Computed values

r²SCAN with HSE06 band edges run on Be4B/InGaP2(001) Schottky junction (remark: this method failed its lab check) finished: n-type Schottky barrier = 0.90 eV, p-type Schottky barrier = 0.83 eV
r²SCAN with HSE06 band edges run on TaS2/InP(001) Schottky junction (remark: this method failed its lab check) finished: n-type Schottky barrier = 0.34 eV, p-type Schottky barrier = 0.99 eV
r²SCAN with HSE06 band edges run on CoAl on CdSe(0001) (remark: this method failed a lab check: a barrier's change between two contacts on one III–V crystal; this method failed a lab check: a barrier's change between two nitrides or other such compounds on Si or Ge) finished: n-type Schottky barrier = 0.03 eV, p-type Schottky barrier = 1.38 eV
r²SCAN+rVV10 with HSE06 band edges run on monolayer GaSe on Mg(0001) (remark: this method failed a lab check: a barrier's change between two contacts, against spectra) finished: n-type Schottky barrier = 0.572 eV, p-type Schottky barrier = 2.416 eV
r²SCAN with HSE06 band edges run on NbO on 4H-SiC(0001) (remark: this method failed its lab check) finished: n-type Schottky barrier = 1.02 eV, p-type Schottky barrier = 2.12 eV
r²SCAN+rVV10 with HSE06 band edges run on film of NiSi2(110) on AlSb(110) (remark: this method failed a lab check: a barrier's change between two metals on one substrate) finished: n-type Schottky barrier = 1.00 eV, p-type Schottky barrier = 0.56 eV
r²SCAN+rVV10 with HSE06 band edges run on Cmcm BaPd(010) on C2/c MgGeO3(110) (remark: this method failed a lab check: a barrier's change between two metals on one substrate) finished: n-type Schottky barrier = 0.09 eV, p-type Schottky barrier = 4.49 eV
r²SCAN+rVV10 with HSE06 band edges run on Ir(110)/ML PtTe2 junction (remark: this method failed a lab check: a barrier's change between two contacts, against spectra) finished: n-type Schottky barrier = 1.048 eV, p-type Schottky barrier = -0.397 eV